MgIn2TiO6 in R3 by r2SCAN => G 76.4 GPa, Young's modulus of elasticity 198 GPa, ν 0.30, density 5.80 g/cm3, B 161 GPa, elastic anisotropy (universal index) 0.28
SrSiF6 in Fm-3m by r2SCAN => mean net atomic charge of Sr from Bader analysis 1.78 e, mean net atomic charge of Si from Bader analysis 3.43 e, mean net atomic charge of F from Bader analysis -0.87 e
Ag4Zn5Ga2 in C2/m by r2SCAN => 4d orbital population per Ag atom (occupied states) 9.9, band center ε_4d − E_F of occupied Ag states -5.17 eV, 3d orbital population per Zn atom (occupied states) 10, band center ε_3d − E_F of occupied Zn states -7.74 eV, 4s orbital population per Ga atom (occupied states) 1.4, band center ε_4s − E_F of occupied Ga states -6.30 eV
MgTi3S6 in P-3m1 by r2SCAN+rVV10 => formation enthalpy -1.53 eV/atom